Computed values

Task: estimate the DFT (LDA) result for In₃IrAu₂ intermetallic in P4/mmm.
Answer: density of states N(E) averaged over approximately EF ± 0.2 eV 0.361 states/eV per atom

Task: estimate the DFT-HSE06 result for SrAg₂SiSTe₃ in Cm (on the lattice of BaAg2SiSTe3) (remark: without LO-TO splitting).
Answer: highest phonon wavenumber at q = 0 (without LO–TO splitting) 500 1/cm

Task: estimate the DFT-r2SCAN result for CsRbS (cesium rubidium sulfide) in F4̄3m (remark: without LO-TO splitting).
Answer: highest phonon wavenumber at q = 0 (without LO–TO splitting) 139 1/cm

Q: What does AM05 give for RbF₂ (rubidium fluoride) in I4/mmm (+3% uniaxial strain along [100])?
A: The volume per atom is 20.1 Å³ per atom.

Q: What does DFT-r2SCAN give for LiCuGa₂SeS₃ in P1?
A: The ΔHf is -0.93 eV per atom.

Task: estimate the G0W0+BSE result for PbSnO₃ (lead tin oxide) in R3̄.
Answer: binding energy Eb of the lowest-energy direct exciton 0.528 eV, lowest bright exciton energy 4.412 eV and RI at 589 nm (incl. excitons) 2.174

Task: estimate the r2SCAN+D4 result for BiSbIn₂O₆ in Pmn2₁ (remark: doubtful).
Answer: direction-averaged hole mass mh (harmonic mean) 3.471 m_0

Task: estimate the r2SCAN+rVV10 result for MnAsS₄ in C2/m.
Answer: volume per atom 19.2 Å³ per atom

Task: estimate the PET-OMat-S+D3(BJ) (machine-learned potential) result for Co₂SbAsS₂ in P2₁ (+2% uniaxial strain along [001]).
Answer: strain energy 4.886 meV atom⁻¹ and uniaxial stress σ (positive in tension) 5.167 GPa

Task: estimate the DFT-PBEsol result for TiNb₂CN₂ in P3m1.
Answer: transverse acoustic velocity vT in polycrystalline form 4.643 km/s and Debye temperature ΘD from the average sound velocity 701.7 K

Task: estimate the r2SCAN+rVV10+SOC result for 2H-VTe₂.
Answer: density of states N(E) averaged over approximately EF ± 0.2 eV 0.164 states/eV per atom, max. atomic spin moment ms 1.236 μB and highest atom-resolved orbital moment mL in absolute value 0.011 μB

Task: estimate the DFT-HSE06 result for CdZnSi₂SbP₃ in P1 (at 8 GPa).
Answer: calculated band gap 1.46 eV

Task: estimate the DFT-HSE06 result for ZrTiPt₂Si₂ (zirconium titanium platinum silicide) in P4̄m2 (-1.6% biaxial strain in the (100) plane).
Answer: calculated band gap 1.66 eV

Q: What does DD-RSH-CAM give for Li4OBr2 in I4/mmm?
A: The calculated band gap is 7.48 eV.

Q: What does DFT-r2SCAN give for NaLiSrBr₄ (sodium lithium strontium bromide) in Cm (remark: doubtful: the cell and its end members may not have kept one structure)?
A: The mixing energy relative to Li₂SrBr₄ and Na₂SrBr₄ in the C2/m structure is 10.38 meV atom⁻¹.

Q: What does MACE-MPA-0 (machine-learned potential) give for Rh₂FeAl intermetallic in P4/mmm?
A: The arithmetic mean of the Voigt and Reuss shear moduli is 85.64 GPa, the Hill-averaged Young's modulus is 227.1 GPa, the C11 is 345.4 GPa, the C12 is 130.6 GPa, the C13 is 175.9 GPa and the C33 is 301.9 GPa.